{"formula": "InPd6Hf", "sg": "P4/mmm, No. 123", "xc": "r²SCAN", "minimum optical phonon frequency ω_min at the Γ point (imaginary modes negative) [cm⁻¹]": 92.70}
{"formula": "Cs3TaS2Se2", "sg": "Fmm2", "case": "-2% biaxial strain in the (001) plane", "xc": "GGA-PBEsol", "energy relative to the unstrained structure [meV/atom]": 3.729, "half-trace of the in-plane stress tensor (compression negative) [GPa]": -0.823}